Simulation summary

Task: estimate the DFT-HSE06 result for VNb₄ [C2/m] (remark: doubtful: it relaxed to a cell whose proportions differ from the given one's by over 8%).
Answer: formation energy 0.05 eV per atom

Q: What does DFT-PBEsol give for Sn6CSi3 [R3m]?
A: The formation energy is 0.35 eV per atom.